Calculated properties

Q: What does r²SCAN+U give for CdFeF6 [C2] (element: Li)?
A: The average Li binding energy at interstitial sites is 6.60 eV per atom, the average lithium insertion voltage is 6.60 V, the volumetric swelling on lithium uptake is 2.1 %, the ΔE vs. competing phases (Li-filled host) is -7 meV/atom and the average Li intercalation voltage is 6.60 V.

Q: What does r²SCAN+U give for CaCrF6 [R-3] (element: Li)?
A: The average Li binding energy at interstitial sites is 5.08 eV per atom, the average lithium insertion voltage is 5.08 V, the volumetric swelling on lithium uptake is 1.0 %, the incorporated Li content x (atoms/f.u.) is 1 and the ΔE vs. competing phases (Li-filled host) is 37 meV/atom.

Task: estimate the r²SCAN+U result for CoF4 [P-1] (element: Li).
Answer: average Li binding energy at interstitial sites 7.20 eV per atom, average lithium insertion voltage 7.20 V, volumetric swelling on lithium uptake 5.6 %, ΔE vs. competing phases (Li-filled host) 24 meV/atom and average Li intercalation voltage 7.20 V

Task: estimate the r²SCANh result for CrAs2O7 [P21] (element: Li).
Answer: average Li binding energy at interstitial sites 4.92 eV per atom, average lithium insertion voltage 4.92 V, volumetric swelling on lithium uptake 2.3 %, calculated E_g (Li-filled) 4.20 eV and average Li intercalation voltage 4.92 V

Task: estimate the r²SCAN+U result for NiMoF6 [R-3] (element: Li).
Answer: average Li binding energy at interstitial sites 3.71 eV per atom, average lithium insertion voltage 3.71 V, volumetric swelling on lithium uptake 4.1 %, incorporated Li content x (atoms/f.u.) 1 and ΔE vs. competing phases (Li-filled host) 17 meV/atom

Q: What does DFT-r2SCAN give for zircon-type GdVO4 (element: Li)?
A: The average Li binding energy at interstitial sites is 1.32 eV per atom, the average lithium insertion voltage is 1.32 V, the volumetric swelling on lithium uptake is 4.6 %, the incorporated Li content x (atoms/f.u.) is 1 and the ΔE vs. competing phases (Li-filled host) is 68 meV/atom.

Q: What does r²SCAN+U give for Cr8O21 [P1] (element: Li)?
A: The average Li binding energy at interstitial sites is 4.17 eV per atom, the average lithium insertion voltage is 4.17 V, the volumetric swelling on lithium uptake is 2.2 %, the ΔE vs. competing phases (Li-filled host) is 73 meV/atom and the average Li intercalation voltage is 4.17 V.

Q: What does r²SCAN+U give for FeCrO3(PO4) [P21] (element: Li)?
A: The average Li binding energy at interstitial sites is 3.67 eV per atom, the average lithium insertion voltage is 3.67 V, the volumetric swelling on lithium uptake is -5.9 %, the incorporated Li content x (atoms/f.u.) is 1 and the ΔE vs. competing phases (Li-filled host) is 63 meV/atom.

Q: What does r²SCAN+U give for Ca2MoO4 [C2/m] (element: Li)?
A: The average Li binding energy at interstitial sites is 1.70 eV per atom, the average lithium insertion voltage is 1.70 V, the volumetric swelling on lithium uptake is -3.2 %, the incorporated Li content x (atoms/f.u.) is 1 and the ΔE vs. competing phases (Li-filled host) is 31 meV/atom.

Task: estimate the r²SCAN+U result for NiGaF6 [R-3] (element: Li).
Answer: average Li binding energy at interstitial sites 6.06 eV per atom, average lithium insertion voltage 6.06 V, volumetric swelling on lithium uptake 8.3 %, incorporated Li content x (atoms/f.u.) 1 and ΔE vs. competing phases (Li-filled host) 36 meV/atom

Q: What does DFT-r2SCAN give for MgCr2O7 [C2] (element: Li)?
A: The average Li binding energy at interstitial sites is 3.18 eV per atom, the average lithium insertion voltage is 3.18 V, the volumetric swelling on lithium uptake is -1.5 %, the ΔE vs. competing phases (Li-filled host) is 84 meV/atom and the average Li intercalation voltage is 3.18 V.

Task: estimate the DFT-r2SCAN result for Cr4O11 [P1] (element: Li).
Answer: average Li binding energy at interstitial sites 4.58 eV per atom, average lithium insertion voltage 4.58 V, volumetric swelling on lithium uptake 4.9 %, incorporated Li content x (atoms/f.u.) 1 and ΔE vs. competing phases (Li-filled host) 24 meV/atom

Task: estimate the r²SCAN+U result for CuFeF6 [R-3] (element: Li).
Answer: average Li binding energy at interstitial sites 4.90 eV per atom, average lithium insertion voltage 4.90 V, volumetric swelling on lithium uptake 8.7 %, incorporated Li content x (atoms/f.u.) 1 and ΔE vs. competing phases (Li-filled host) 30 meV/atom

Q: What does r²SCAN+U give for LiNiVO4 [Imma] (element: Li)?
A: The average Li binding energy at interstitial sites is 1.61 eV per atom, the average lithium insertion voltage is 1.61 V, the volumetric swelling on lithium uptake is -2.4 % and the ΔE vs. competing phases (Li-filled host) is 118 meV/atom.

Task: estimate the DFT-r2SCAN result for YCu3O6 [C2/m] (element: Li).
Answer: average Li binding energy at interstitial sites 3.62 eV per atom, average lithium insertion voltage 3.62 V, volumetric swelling on lithium uptake 1.7 %, incorporated Li content x (atoms/f.u.) 1 and ΔE vs. competing phases (Li-filled host) 121 meV/atom

Task: estimate the r²SCAN+U+rVV10 result for alpha-VO(SO4).
Answer: average Li binding energy at interstitial sites 2.44 eV per atom, volumetric swelling on lithium uptake 8.4 %, average lithium insertion voltage 2.44 V, ΔE vs. competing phases (Li-filled host) 123 meV/atom, Li insertion capacity 158 mAh/g and average Li intercalation voltage 2.44 V

Q: What does r²SCAN+rVV10 give for CrAsO4 [I41md] (element: Li)?
A: The average Li binding energy at interstitial sites is 2.05 eV per atom, the average lithium insertion voltage is 2.05 V, the volumetric swelling on lithium uptake is 48.4 %, the incorporated Li content x (atoms/f.u.) is 2 and the ΔE vs. competing phases (Li-filled host) is 246 meV/atom.

Task: estimate the r²SCAN+U result for CaCrO4 [I41/amd] (element: Li).
Answer: average Li binding energy at interstitial sites 2.49 eV per atom, average lithium insertion voltage 2.49 V, volumetric swelling on lithium uptake 4.3 %, incorporated Li content x (atoms/f.u.) 1 and ΔE vs. competing phases (Li-filled host) 28 meV/atom

Q: What does r²SCAN+U give for VO(AsO4) [Cc] (element: Li)?
A: The average Li binding energy at interstitial sites is 3.88 eV per atom, the average lithium insertion voltage is 3.88 V, the volumetric swelling on lithium uptake is -3.4 %, the incorporated Li content x (atoms/f.u.) is 1 and the ΔE vs. competing phases (Li-filled host) is -15 meV/atom.

Task: estimate the r²SCAN+U result for FeF4 [P21/c] (element: Li).
Answer: average Li binding energy at interstitial sites 6.51 eV per atom, average lithium insertion voltage 6.51 V, volumetric swelling on lithium uptake 4.4 %, incorporated Li content x (atoms/f.u.) 1 and ΔE vs. competing phases (Li-filled host) 1 meV/atom

Task: estimate the r²SCAN+U result for CuNiMn3O8 [R3m] (element: Li).
Answer: average Li binding energy at interstitial sites 4.26 eV per atom, average lithium insertion voltage 4.26 V, volumetric swelling on lithium uptake 1.3 %, ΔE vs. competing phases (Li-filled host) 9 meV/atom and average Li intercalation voltage 4.26 V

Task: estimate the r²SCAN+U result for MnO2 [P63/m] (element: Li).
Answer: average Li binding energy at interstitial sites 3.37 eV per atom, average lithium insertion voltage 3.37 V, volumetric swelling on lithium uptake 7.3 %, incorporated Li content x (atoms/f.u.) 0.33 and ΔE vs. competing phases (Li-filled host) 39 meV/atom

Task: estimate the r²SCAN+U result for CrO2 [Pbcn] (element: Li).
Answer: average Li binding energy at interstitial sites 3.11 eV per atom, average lithium insertion voltage 3.11 V, volumetric swelling on lithium uptake 17.4 %, ΔE vs. competing phases (Li-filled host) 100 meV/atom and average Li intercalation voltage 3.11 V

Q: What does r²SCAN+U give for Fe2Cr3O12 [Pbcn] (element: Li)?
A: The average Li binding energy at interstitial sites is 3.36 eV per atom, the average lithium insertion voltage is 3.36 V, the volumetric swelling on lithium uptake is -1.0 %, the incorporated Li content x (atoms/f.u.) is 0.5 and the ΔE vs. competing phases (Li-filled host) is 18 meV/atom.

Task: estimate the r²SCAN+U result for MnF4 [C2] (element: Li).
Answer: average Li binding energy at interstitial sites 5.70 eV per atom, average lithium insertion voltage 5.70 V, volumetric swelling on lithium uptake 11.1 %, incorporated Li content x (atoms/f.u.) 0.5 and ΔE vs. competing phases (Li-filled host) 21 meV/atom

Task: estimate the r²SCAN+U result for LiTiVO4 [P41] (element: Li).
Answer: average Li binding energy at interstitial sites 1.71 eV per atom, average lithium insertion voltage 1.71 V, volumetric swelling on lithium uptake -0.6 %, incorporated Li content x (atoms/f.u.) 1 and ΔE vs. competing phases (Li-filled host) -8 meV/atom

Q: What does DFT-r2SCAN give for zircon DyVO4 (remark: 4f levels left out)?
A: The average Li binding energy at interstitial sites is 1.31 eV per atom, the volumetric swelling on lithium uptake is 5.0 %, the average lithium insertion voltage is 1.31 V, the incorporated Li content x (atoms/f.u.) is 1 and the ΔE vs. competing phases (Li-filled host) is 71 meV/atom.

Task: estimate the r²SCAN+U result for CoCrO4 [Cmcm] (element: Li).
Answer: average Li binding energy at interstitial sites 2.99 eV per atom, average lithium insertion voltage 2.99 V, volumetric swelling on lithium uptake 3.0 %, incorporated Li content x (atoms/f.u.) 1 and ΔE vs. competing phases (Li-filled host) 111 meV/atom

Q: What does r²SCAN+U give for CuMn2O5 [P-1] (element: Li)?
A: The average Li binding energy at interstitial sites is 3.46 eV per atom, the average lithium insertion voltage is 3.46 V, the volumetric swelling on lithium uptake is 6.5 % and the ΔE vs. competing phases (Li-filled host) is 22 meV/atom.

Q: What does DFT-r2SCAN give for GdV(BO3)2 [R-3] (element: Li)?
A: The average Li binding energy at interstitial sites is 1.17 eV per atom, the average lithium insertion voltage is 1.17 V, the volumetric swelling on lithium uptake is 11.7 %, the ΔE vs. competing phases (Li-filled host) is 83 meV/atom and the maximum lattice strain upon complete lithium intercalation is 35.2 %.

Q: What does DFT-r2SCAN give for zircon-type ScVO4 [I41/amd] (element: Li)?
A: The average Li binding energy at interstitial sites is 1.88 eV per atom, the average lithium insertion voltage is 1.88 V, the volumetric swelling on lithium uptake is 2.2 %, the incorporated Li content x (atoms/f.u.) is 2 and the ΔE vs. competing phases (Li-filled host) is 93 meV/atom.

Task: estimate the r²SCAN+U result for CoF3 [C2/c] (element: Li).
Answer: average Li binding energy at interstitial sites 4.81 eV per atom, average lithium insertion voltage 4.81 V, volumetric swelling on lithium uptake 6.0 %, incorporated Li content x (atoms/f.u.) 0.5 and ΔE vs. competing phases (Li-filled host) 40 meV/atom